- orthorhombic Li1 Te1 [Pmmn, orthorhombic], (001)-oriented surface: r2SCAN+D4 surface energy 0.10 J/m²
- monoclinic Cu1 Ga1 Ge1 P4 Si1 [Pc, monoclinic]: SCAN net magnetic moment 0.00 μB per atom
- trigonal Bi1 Ce20 O42 [P3̄, trigonal]: r2SCAN shear modulus 76 GPa, Young's modulus 201 GPa
- WNiBe [Imma], (010) surface, no spin: r2SCAN surface energy 3.23 J/m²
- orthorhombic Au2 Pt1 Y1 [Pmmn, orthorhombic], (001)-oriented surface: RPBE (remark: on (001), nearest to Au) barrier to splitting gaseous CO2 in RPBE 1.69 eV, transition-state energy for splitting CO2 in RPBE 1.69 eV, energy of CO2's fragments side by side in RPBE 1.30 eV
- TaS [P-6m2], compare: mixture: RPBE volume in RPBE 15.74 Å³ per atom, formation energy in RPBE -0.557 eV per atom
- triclinic Cu1 Hf3 O24 V8 [P1̄, triclinic]: HSE06 largest atomic moment 0.73 μB, magnetisation 0.07 T, lead of parallel spins over the best other order -15 meV per magnetic atom
- monoclinic ordered Cd₀.₂₅Zn₀.₇₅GaSbTe [Pm, monoclinic]: r2SCAN+rVV10 volume 29.0 Å³ per atom